{"formula": "Zn2TeS", "sg": "R3m", "xc": "r²SCAN+rVV10", "lattice thermal conductivity along the most conductive direction at 300 K (BTE, r2SCAN) [W/m·K]": 10.72}